Cs3Rb6Tl3Re12Te29Se (R3); r²SCAN+rVV10; lattice thermal conductivity in its best direction at 300 K by the Boltzmann equation in r2SCAN 0.19 W/(m K)